crystal; space group; case; functional; remark; surface energy per unit area [J m-2]; experiment
orthorhombic W2Nb (100); Fmmm; film thickness 6.4 Å; r2SCAN; doubtful: it includes the strain energy of another functional's geometry; 3.76; -
orthorhombic CuAgAs2S2 (100); Pmn21; film thickness 3.9 Å; PET-OMat-S (machine-learned potential); -; 0.25; -
hexagonal SnLiNa2 (10-10); P63/mmc; film thickness 13.0 Å; PBE; -; 0.48; -
cubic NaH (110); Fm-3m; film thickness 8.5 Å; r²SCAN+D3(BJ); doubtful: it includes the strain energy of another functional's geometry; 0.65; -
tetragonal AlScN2 (110); P4/mmm; film thickness 12.9 Å; r2SCAN; doubtful: it includes the strain energy of another functional's geometry; 1.08; -
orthorhombic SnCuMn2 (100); Ama2; film thickness 8.6 Å; PBEsol; -; 1.45; -
cubic PbF2 (111); Fm-3m; film thickness 6.9 Å; PBE; -; 0.17; -
PdNiSi2; P4mm; (110) surface, 9.1 Å film; PET-OMat-S (machine-learned potential); -; 0.75; -
orthorhombic Si2CGe (110); Pmn21; film thickness 12.7 Å; vdW-DF-C09; doubtful: it includes the strain energy of another functional's geometry; 1.76; -
KLaTiO4; P4/nmm; (100) surface, 7.6 Å film; PBEsol; -; 0.84; -
orthorhombic Al3P2As (100); Imm2; film thickness 7.8 Å; SevenNet-0 (machine-learned potential); -; 0.74; -
orthorhombic LiC (010); Immm; film thickness 7.2 Å; PET-MAD-S 1.6 (machine-learned potential); -; 0.97; -
L10 PtFe (110); -; film thickness 9.5 Å; PBE; doubtful: it includes the strain energy of another functional's geometry; 2.17; -
monoclinic AlIn2Cu3O6 (100); C2/m; film thickness 15.2 Å; PBEsol; -; 1.24; -
orthorhombic NiPtGe2 (100); Pmn21; film thickness 3.6 Å; PBE; -; 0.87; -
zinc-blende GaAs (110); F-43m; film thickness 8.2 Å; PBE; -; 0.55; surface energy 0.86 J/m² (zinc-blende, (110) face)
tetragonal ZnP2 (001); P41212; film thickness 13.8 Å; PBEsol; -; 0.60; -
Ni2O3; R-3c; (0001) surface, 6.6 Å film; r2SCAN; doubtful: it includes the strain energy of another functional's geometry; 1.19; -
rhombohedral Zn3Cd2S5 (11-20); R3m; film thickness 7.8 Å; PBE+D3(BJ); doubtful: it includes the strain energy of another functional's geometry; 0.54; -
orthorhombic Al4TaTi (010); Amm2; film thickness 3.9 Å; r2SCAN; doubtful: it includes the strain energy of another functional's geometry; 1.96; -
MgO; Fm-3m; (110) surface, 6.0 Å film; PBEsol; doubtful: it includes the strain energy of another functional's geometry; 2.52; MgO (Fm-3m): mean surface energy 1 J/m² (298 K, in vacuum or inert gas)
L12 Ni3Fe; Pm-3m; (111) surface, 6.1 Å film; vdW-DF-cx; doubtful: it includes the strain energy of another functional's geometry; 2.76; -
ScInN2; P4/mmm; (110) surface, 9.1 Å film; PBE; doubtful: it includes the strain energy of another functional's geometry; 0.82; -
orthorhombic ZrP2 (010); Pnma; film thickness 7.0 Å; PBE; doubtful: it includes the strain energy of another functional's geometry; 1.45; -
rock-salt NbC (001); Fm-3m; film thickness 4.4 Å; PBEsol; -; 1.81; NbC (Fm-3m): mean surface energy 2.35 J/m²
Cu2TlSe2; I4/mmm; (100) surface, 7.6 Å film; r2SCAN; -; 0.39; -
trigonal MoCrCN (11-20); P3m1; film thickness 5.6 Å; PBE; doubtful; 2.25; -
cubic PtCu3 (111); Pm-3m; film thickness 4.2 Å; PET-OMat-S (machine-learned potential); -; 1.50; -
orthorhombic ZrHfCN (100); Pmn21; film thickness 8.1 Å; MACE-MPA-0 (machine-learned potential); -; 2.69; -
rock-salt ZrN (001); -; film thickness 9.1 Å; LDA; doubtful: it includes the strain energy of another functional's geometry; 1.88; -
Ge2SiC3; Cm; (010) surface, 4.8 Å film; PBE; -; 0.99; -
NiAs-type PtSb; P63/mmc; (10-10) surface, 7.3 Å film; vdW-DF-C09; doubtful: it includes the strain energy of another functional's geometry; 1.02; -